First-principles data

reaction Ni(PF3)4(g) + SiH3CH3(g) → NiSi(s) + 4 PF3(g) + H2(g) + CH4(g)
functional: CCSD(T) with measured sublimation enthalpies and rev-vdW-DF2's formation energy of the solid
heat of reaction at 298 K (ΔH): 0.37 eV